We ran r²SCAN+rVV10 on the reaction O-Nb(OEt)4* + H2O → O-Nb(OH)(OEt)3* + EtOH (co-reactant's ligand exchange; following O-H* + Nb(OEt)5 → O-Nb(OEt)4* + EtOH; the grafted Nb is bonded to one O and one OH of the surface) on α-cristobalite SiO2(101) with a single-silanol density of 4.9 nm⁻² (1.63 nm² cell) (remark: charges from the smooth valence density) and found that its Bader charge Q_B (reacting Nb, TS) is 2.84 e.